Simulation summary

## CH2N on Si/Ti-terminated Ti5Si3(0001)
RPBE//rev-vdW-DF2 results
remark: the same calculation in rev-vdW-DF2 missed its lab check; the program warned about an electronic state
formation energy E_f with respect to gaseous CH4, NH3 and H2: 0.25 eV

## SiO2 on (11-20)-oriented SiC (4H polytype), C atom (bonded to 1 C at 1.51 Å and 3 Si at 1.95 to 1.99 Å; 1.6 Å from the defect's centre; 2.4 Å into the 4H-SiC from the interface) at a Si vacancy (charge +2; 3.8 Å into the 4H-SiC from the interface) in a stack
r²SCAN ΔSCF on HSE06 geometries results
remark: atoms' shifts narrowly missed their lab check; one small model of the interface; atoms move off their sites
C 1s XPS chemical shift from the mean binding energy in the defect-free 4H-SiC interior: 1.79 eV

## atomic H adsorbed on Si-terminated TaSi2(10-12) precovered with 5.9 Si per nm², 1.53 nm² cell
r²SCAN+rVV10//rev-vdW-DF2 results
remark: the same calculation in rev-vdW-DF2 missed its lab check on clean surfaces; the search may have missed a lower arrangement of the layer
ΔEf (vs. H2(g)): -0.43 eV
adsorption energy penalty vs. the clean surface (positive = weaker binding): 0.03 eV

## In-Ga-O in the amorphous phase (In:Ga at. ratio 3:1), O atom (bonded to 2 In and 1 Ga; 2.89 Å from the defect) at interstitial H (charge +1; as a hydroxyl; nearest metals Ga at 2.4 Å, In at 2.6 Å, In at 2.7 Å, In at 2.9 Å and In at 3.1 Å)
r2SCAN results
remark: not checked against measurements; a learned potential made the glass; without the cell's charged background, about 0.2 eV higher per unit of positive charge; with the core hole its sign may differ
initial-state chemical shift of the O 1s binding energy from its mean in the defect-free film: 0.13 eV
initial-state chemical shift of the O 1s XPS binding energy from the same atom's defect-free value: 0.01 eV

## rock-salt ZnO doped with 16.7 at.% Mn (cation basis), unstressed, disorder represented by a single Zn40Mn8O48 quasirandom cell
r²SCAN+rVV10 results
remark: this method missed its lab check; a structure has almost no gap, so the k-mesh may be too coarse
energy referenced to the wurtzite polymorph: 117.4 meV per formula unit

## diamond (space group Fd-3m) doped with 3.12 at.% substitutional antimony on carbon sites (5.5×10²¹ atoms/cm³), neutral dopants on a regular lattice, r2SCAN cell of the dopant-free crystal, SOC off
r2SCAN results
remark: not checked against measurements; the Fermi level is uncertain
Fermi level position with respect to the conduction band edge (EF − Ec): 0.546 eV

## Cu in place of Al at the RuAl(110) / 3C-SiC(111) (Si-terminated) coincidence interface, area per solute 1.64 nm², supercell with 13:20 surface cells, rotation angle 16.1°, in-plane strains in SiC of 0.8% and -1.3%
r2SCAN results
remark: not checked against measurements; an idealized interface, with no sites tried inside the SiC; the host has moments that may be an artifact
bulk-to-free-surface segregation energy of a substitutional solute, bulk RuAl to RuAl fracture surface (negative ⇒ segregation favoured): -0.28 eV

## extra Mg atom in borosilicate glass with four B to 15 Si, energetically preferred site of each cell, arithmetic mean over cells
HSE06 on r²SCAN geometries results
remark: not checked against measurements; the glass is a bond-switching model
E(+2/0) - E_VBM: 4.38 eV

## α-Al2O3, Si_O
DD-RSH-CAM results
remark: an unsure finite-size correction; the host's gap may be too wide
E(+6/+4) - E_VBM: 3.21 eV
E_CBM - E(+6/+4): 6.78 eV

## o-HfO2 (Pca21), Ti_Hf–Sc_Hf complex, charge 0, spin 1/2, about C1 symmetry, nucleus: O with 1 Ti at 2.03 Å, 1 Hf at 2.30 Å and 1 Sc at 2.38 Å, with the most spin
r²SCAN on HSE06 geometries results
remark: a lower, rearranged state exists; the electron may be partly the host's own; in a test radical the isotropic part was over 25% off the all-electron value
¹⁷O A_iso: -91.9 MHz
¹⁷O anisotropic HFCC A_aniso (A∥ = A_iso + 2A_aniso): -113 MHz

## argutite (GeO2), V_O–Ga_Ge complex, lowest-energy configuration for each charge state
DD-r²SCAN results
remark: not checked against measurements
V_rel (q = -1, EF = VBM): 3.4 Å^3
ΔV_rel (q = -1, EF = EC): -5.0 Å^3
strain derivative of the defect formation energy, dE_f/dε, for biaxial tension in the (001) plane, q = -1, EF at the VBM: -150 meV/%
strain sensitivity of the charged-state formation energy at the VBM, q = -1, uniaxial tensile stress along [100], signed per unit tensile strain: -39 meV/%

## reaction Rh(CH2CHCH2)* → Rh* + CH2CHCH2* on Al/Rh-terminated RhAl(110) precovered with 3.0 Cl per nm², cell cross-section 1.01 nm^2
optB88-vdW//rev-vdW-DF2 results
remark: the same calculation in rev-vdW-DF2 missed its lab check on clean surfaces' barriers; the layer rearranges into a higher form than its reference, and a lower one may exist; DFT didn't follow the whole path
activation barrier relative to the adsorbed reactant: 0.99 eV

## InGaZnO4 (amorphous), reaction Zn-O + H2 → Zn-H + H-O of one molecule with one Zn-O bond, one typical site, d(Zn–O) = 2.06 Å, ∠Zn–O–X = 84°, 115° and 138° to this bond, attacked Zn coordination 5 O, leaving O coordination 2 Zn + 2 In
r²SCAN on r²SCAN+rVV10 geometries results
remark: not checked against measurements; a learned potential made the glass; the search is unsure in glasses with a metal
relative energy ΔE of the reactant complex (free gas + empty glass = 0): 0.64 eV

## (101) face of alpha-cristobalite SiO2 carrying 4.9 hydroxyls per square nanometre as single silanols, N atom (in C2H9N2Si; bonded to 2 H and Si; accepting an H bond from O, donating an H bond to O) of the adsorbed product of the step O-SiH(NMe2)2* + NH3 → O-SiH(NH2)(NMe2)* + HNMe2 (earlier: SiH(NMe2)3 binds at O-H and loses NMe2 as HNMe2), coverage 0.61 × 10¹⁴ cm⁻²
HSE06 ΔSCF on r²SCAN+rVV10 geometries results
remark: not checked against measurements; the product may have lower forms
ΔBE(N 1s) vs. gas-phase NH3 (reference N bonded to 3 H): -0.69 eV

## bare C54-TiSi2(001), O atom (bonded to C, and to Ti of the surface) of intact adsorbed COS, coverage 0.64 per nm²
PBEsol ΔSCF on r²SCAN+rVV10 geometries results
remark: not checked against measurements; the thin slab distorts; the surface is metastable, as it has a lower form; partly dissociated, with a bond stretched by over 18%
BE(O 1s) + Φ(adsorbate-free surface) − BE(O 1s, O bonded to C in COS gas): -5.57 eV

## O/CoSi2(111) (Si-Co-Si trilayer termination) at 16.4 O nm⁻², from the clean surface, 1.10 nm^2 surface supercell
r²SCAN+rVV10 results
remark: a rebuilt layer, which a real surface needn't reach; from a provisional projection; the slab may be too thin
mean ICOHP per O-Si bond, added O with 2 Si neighbors: -8.80 eV
⟨ICOBI⟩(O–Si), added O, CN_Si = 2: 0.75

## rutile cell of 16 TiO2 formula units in which 1 Sc and 1 V occupy Ti sites, most stable configuration found, cell and ions fully relaxed, Cm symmetry, ideal rutile axes (a ≤ b)
PBEsol on r²SCAN+rVV10 geometries results
remark: not checked against measurements
average titanium Born charge along a: 6.15 e
avg. Ti Born effective charge (BEC, bb component): 6.15 e
site-averaged BEC of Ti along c: 7.46 e
average vanadium Born charge along a: 6.35 e
avg. V Born effective charge (BEC, bb component): 6.35 e
site-averaged BEC of V along c: 6.68 e

## hydroxylated bixbyite In2O3(111) with 3.4 bridging OH/nm², reaction (O)2InMe* + H2O → (O)2In(OH)* + CH4 (co-reactant's ligand exchange; following O-H* + InMe3 → O-InMe2* + CH4 and then O-H* + O-InMe2* → (O)2InMe* + CH4; the grafted In is bonded to three O of the surface), periodic surface cell, 1.78 nm²
r²SCAN+rVV10 results
q_Bader of the reacting In atom at the TS: 1.83 e
q_Bader of the reacting C atom at the TS: -0.46 e
q_Bader of the reacting O atom at the TS: -1.20 e
q_Bader of the reacting H atom at the TS: 0.46 e

## PH3 adsorbed on bare RuO2(110), coverage 0.85 per nm², intact
vdW-DF2 results
remark: the same calculation in r2SCAN+rVV10 missed its lab check; at best metastable, as a reacted form is lower in r2SCAN+rVV10
E_ads (negative for stable adsorption): -1.33 eV

## Ag(111) surface, no adsorbates or surface termination groups, reaction MoCl5 → MoCl4* + Cl* (dissociative adsorption), periodic surface cell, 1.15 nm²
rev-vdW-DF2//r²SCAN+rVV10 results
remark: not checked against measurements
energy of adsorption before reaction, with negative values for bound states: -1.96 eV
E(product) − E(separated reactants): -1.86 eV

## cyclo[CH2CH2CH2CH2CH] adsorbed on Al/Cu-terminated θ-CuAl2(101)
rev-vdW-DF2 results
shortest C–Al bond length between adsorbate and surface: 2.03 Å
length of the longest C-C bond within the adsorbed species: 1.55 Å

## wurtzite AlN, V_N–Ge_Al complex, spin magnetic moments of 0 and 1 μB in charge states +2 and +1, respectively
HISS results
remark: this method missed its lab check
E(+2/+1) - E_VBM: 3.59 eV
E_CBM - E(+2/+1): 3.03 eV

## gas-phase dissociative electron attachment e⁻ + Cu(nacnac)(N2) → Cu(N2)⁻ + nacnac, nacnac: N,N'-dimethyl-2,4-pentanediiminato
B2GP-PLYP-D3(BJ)//ωB97X-D3(BJ) results
remark: not checked against measurements; spin-contaminated
thermochemical threshold at 0 K: 3.40 eV

## PtAl (P213), free-standing 0.73 nm thick (100) film, 6-atomic-layer slab, both surfaces Al/Pt-terminated and cut 0.92 Å above the next Al/Pt layer, ordered H adlayer on the top surface at 4.2 atoms/nm²
r2SCAN results
Fermi-level DOS normalized per conductor atom: 0.269 states/(eV atom)